Within DFT-HSE06, interstitial H in Be2SnGeAs4 [I-4] is found to have a charge-state transition level (+1/−1) referenced to the VBM of 0.86 eV and a charge-state transition level (+1/−1) under the CBM of 0.44 eV. Mo on As's site in AgCu2AsS4 [I-42m] was studied in DFT-HSE06, where its charge-state transition level (+1/0) referenced to the VBM equals 0.51 eV, its charge-state transition level (+1/0) under the CBM equals 0.69 eV, its charge-state transition level (0/−1) referenced to the VBM equals 0.89 eV and its charge-state transition level (0/−1) under the CBM equals 0.31 eV. Within DFT-HSE06, a Cu interstitial defect in O-La-Si glass (18.2 at.% La and 18.2 at.% Si, balance O) (site average) (remark: this method failed its lab check; a learned potential made the glass) is found to have a charge-state transition level (+2/+1) referenced to the VBM of 1.94 eV, a charge-state transition level (+2/+1) under the CBM of 3.89 eV, a charge-state transition level (+1/0) referenced to the VBM of 4.90 eV, a charge-state transition level (+1/0) under the CBM of 0.94 eV, a charge-state transition level (0/−1) referenced to the VBM of 4.04 eV and a charge-state transition level (0/−1) under the CBM of 1.79 eV. Within r2SCAN with HSE06 band edges, Cl replacing S in zinc-blende ZnS [F-43m] is found to have a charge-state transition level (0/−1) referenced to the VBM of 3.36 eV and a charge-state transition level (0/−1) under the CBM of 0.01 eV. Fe on Li's site in LiPrO2 [P21/c] was studied in r2SCAN with HSE06 band edges (remark: further charges may be stable; 4f levels left out), where its charge-state transition level (+3/+2) referenced to the VBM equals 0.64 eV. B on Al's site in BaAl2O(BO3)2 [R32] was studied in r2SCAN with HSE06 band edges (remark: further charges may be stable), where its charge-state transition level (0/−2) referenced to the VBM equals 6.34 eV and its charge-state transition level (0/−2) under the CBM equals 0.05 eV. Within DD-RSH-CAM, O vacancy in BaHf(PO4)2 [C2/m] (site 4i at 0.31 0 0.9) (remark: further charges may be stable) is found to have a charge-state transition level (+2/0) referenced to the VBM of 4.84 eV and a charge-state transition level (+2/0) under the CBM of 4.50 eV. Within DD-RSH-CAM, a vanadium-on-Zn antisite defect in Zn4V2O9 [P2_1] (2a site at (0.28, 0.7, 0.39)) is found to have a charge-state transition level (+3/+2) referenced to the VBM of 1.87 eV, a charge-state transition level (+3/+2) under the CBM of 3.78 eV, a charge-state transition level (+1/0) referenced to the VBM of 3.46 eV and a charge-state transition level (+1/0) under the CBM of 2.19 eV. Within DFT-HSE06, a Sc interstitial in Y3ScO6 [R-3] is found to have a charge-state transition level (+3/+2) referenced to the VBM of 4.28 eV and a charge-state transition level (+3/+2) under the CBM of 1.91 eV. Within r2SCAN with HSE06 band edges, a Ga interstitial in MgGaF5 [C222_1] (remark: further charges may be stable) is found to have a charge-state transition level (+3/+1) referenced to the VBM of 5.43 eV and a charge-state transition level (+3/+1) under the CBM of 2.90 eV. Ru replacing Si in zinc-blende Ge0.5Si0.5 was studied in DFT-HSE06 (remark: further charges may be stable), where its charge-state transition level (0/−1) referenced to the VBM equals 0.95 eV and its charge-state transition level (0/−1) under the CBM equals 0.15 eV. Sb replacing Ge in Cu2CdGeTeSe3 [Cm] was studied in DFT-HSE06, where its charge-state transition level (+1/0) referenced to the VBM equals 0.62 eV and its charge-state transition level (+1/0) under the CBM equals 0.18 eV. Zr on Sc's site in Sc2TeS2 [Immm] was studied in DFT-HSE06 (remark: further charges may be stable), where its charge-state transition level (+1/0) referenced to the VBM equals 1.35 eV and its charge-state transition level (+1/0) under the CBM equals 0.18 eV. Within r2SCAN with HSE06 band edges, Nb replacing Si in 3C-silicon carbide [F-43m] (remark: further charges may be stable) is found to have a charge-state transition level (+1/0) referenced to the VBM of 2.07 eV and a charge-state transition level (+1/0) under the CBM of 0.16 eV. Within r2SCAN with HSE06 band edges, Mn replacing Zr in Ba2Zr7O16 [R-3] (3a site at (0, 0, 0)) is found to have a charge-state transition level (+3/+2) referenced to the VBM of 0.69 eV. A Co interstitial defect in O-Hf glass (33.3 at.% Hf, balance O) (site average) was studied in DFT-r2SCAN (remark: the same calculation in HSE06 failed its lab check; a learned potential made the glass), where its charge-state transition level (+4/+3) referenced to the VBM equals 0.04 eV and its charge-state transition level (+4/+2) referenced to the VBM equals 0.40 eV. Experimentally, Si (Fd-3m) has a defect level above the valence band of 0.34 eV (for Pd, acceptor, deep level) and a defect level below the conduction band of 0.22 eV (single crystal, for Pd, acceptor). Within DFT-HSE06, substitutional Pd in diamond cubic silicon [Fd-3m] (remark: further charges may be stable) is found to have a charge-state transition level (0/−1) referenced to the VBM of 0.97 eV and a charge-state transition level (0/−1) under the CBM of 0.18 eV. A Si vacancy defect in paracelsian-type SrGa2Si2O8 (on the 4e position, fractional coordinates 0.45, 0.7, 0.06) was studied in DFT-HSE06 (remark: further charges may be stable), where its charge-state transition level (+2/+1) referenced to the VBM equals 0.93 eV. Within DD-RSH-CAM, Fe replacing Li in LiBaAs [P-6m2] is found to have a charge-state transition level (+1/0) referenced to the VBM of 1.25 eV and a charge-state transition level (+1/0) under the CBM of 0.09 eV. A Pt vacancy defect in PtSi3P2 [P1] (1a site at (0, 0, 0)) was studied in DFT-HSE06, where its charge-state transition level (0/−1) referenced to the VBM equals 0.57 eV, its charge-state transition level (0/−1) under the CBM equals 0.45 eV, its charge-state transition level (−1/−2) referenced to the VBM equals 0.93 eV and its charge-state transition level (−1/−2) under the CBM equals 0.09 eV. Within DFT-HSE06, a H vacancy defect in Hg2P2O7·2H2O [P-1] (Wyckoff 2i, at 0.42 0.96 0.25 in direct coordinates) is found to have a charge-state transition level (0/−1) referenced to the VBM of 1.18 eV and a charge-state transition level (0/−1) under the CBM of 2.59 eV. Within r2SCAN with HSE06 band edges, an O-on-N antisite defect in Hf2ON2 [I4/mmm] (remark: further charges may be stable) is found to have a charge-state transition level (+1/0) referenced to the VBM of 2.99 eV and a charge-state transition level (+1/0) under the CBM of 0.04 eV. Within DFT-HSE06, an Y vacancy defect in Y3Cu3Sb4 [I-43d] (remark: further charges may be stable) is found to have a charge-state transition level (0/−1) referenced to the VBM of 0.01 eV, a charge-state transition level (0/−1) under the CBM of 0.61 eV, a charge-state transition level (−1/−3) referenced to the VBM of 0.18 eV and a charge-state transition level (−1/−3) under the CBM of 0.45 eV. Within DFT-HSE06, Cl replacing O in CaPt3O6 [Cmmm] (Wyckoff site 8p, x = 0.21, y = 0.37, z = 0) (remark: further charges may be stable) is found to have a charge-state transition level (+1/0) referenced to the VBM of 0.58 eV and a charge-state transition level (+1/0) under the CBM of 0.52 eV.